Computed values

(11-20) Ta2Nb2C3 surface in R3m, #160, film 7.8 angstroms in thickness; r2SCAN meta-GGA; work function Φ 3.82 eV
Pt, film with its surfaces parallel to the (001) planes, thickness ≈ 10 Å; DFT (PBE); work function Φ 5.68 eV
(100) Pd2GeSi surface in Pmn2_1, #31, film 3.5 angstroms in thickness; DFT (PBE); work function Φ 4.75 eV
(010) TiVSi4 surface in P2/c, #13, film 16.9 angstroms in thickness; r2SCAN meta-GGA; work function Φ 3.82 eV